DFT results

Within PBEsol, AcZn2VN4 in I-42m (-1% uniaxial strain along [001]) (remark: without LO-TO splitting) is found to have a highest zone-center phonon frequency of 777 cm-1.
Within HSE06, intermetallic Ta4NiCo in I422, #97 (uniaxial [001] strain of +1.5%, laterally clamped) (remark: without LO-TO splitting) is found to have a highest zone-center phonon frequency of 321 cm-1.
Within r²SCAN, BeCd2ZnS4 (beryllium cadmium zinc sulfide) in R3m, #160 (uniaxial [11-20] strain of +2.4%, laterally clamped) (remark: without LO-TO splitting) is found to have a highest zone-center phonon frequency of 600 cm-1.
Within r²SCAN, Cs2SnHgCl6 (cesium tin mercury chloride) in R-3, #148 (remark: without LO-TO splitting) is found to have a highest zone-center phonon frequency of 231 cm-1.
Within r²SCAN, IrN2 (iridium pernitride) in P2_1/c, #14 (uniaxial [100] strain of +1.5%, laterally clamped) (remark: without LO-TO splitting) is found to have a highest zone-center phonon frequency of 855 cm-1.
NbRu3Si4 (niobium ruthenium silicide) in R3, #146 was studied in HSE06 (remark: without LO-TO splitting), where its highest zone-center phonon frequency equals 444 cm-1.
Within PBEsol, GeMo2SiSb2 in P-4m2 (remark: without LO-TO splitting) is found to have a highest zone-center phonon frequency of 326 cm-1.
NS (sulfur mononitride) in P2_1/c, #14 (pressure: 3 GPa) was studied in r2SCAN+D3(BJ) (remark: without LO-TO splitting), where its highest zone-center phonon frequency equals 969 cm-1.